First-principles data

[PBE] Zn₃Zr₅ [P6₃/mcm]: magnetization M = 0.00 μB/atom
[PBE] SnVFe₂ [I4/mmm]: magnetization M = 0.00 μB/atom
[r²SCAN] Co₂ZnNa₂O₅ [C2/m]: magnetization M = 0.00 μB/atom
[r²SCAN] Fe₄BaCsP₄ [P4/mmm]: magnetization M = 0.00 μB/atom
[r2SCAN+rVV10] TlLuZnTe3 [Cmcm]: magnetization M = 0.00 μB/atom
[r²SCAN] YCsTe₂ [R3̄m]: magnetization M = 0.00 μB/atom
[PBE] MnNa₂TeO₆ [P2₁/c]: magnetization M = 0.30 μB/atom
[r²SCAN] CuMn2(HAsO4)2(OH)2 [P21/c]: magnetization M = 0.00 μB/atom
[r2SCAN+rVV10] HgGaAlTe4 [I-4]: magnetization M = 0.00 μB/atom
[r²SCAN] CrTlSe₂ [R3̄m]: magnetization M = 0.75 μB/atom
[r²SCAN] VLaGe [P4/nmm]: magnetization M = 0.00 μB/atom
[PBE] LiF₃ [I4̄m2]: magnetization M = 0.00 μB/atom
[r2SCAN+rVV10] Ag₂TlCsTe₂ [P3̄m1]: magnetization M = 0.00 μB/atom
[r²SCAN] MnB4O5N2 [Imm2]: magnetization M = 0.00 μB/atom
[r²SCAN] Ni₃Si (trinickel silicide) [P6₃/mmc]: magnetization M = 0.00 μB/atom
[r²SCAN] Al₂Be₁₈C₉N₂ [R3m]: magnetization M = 0.00 μB/atom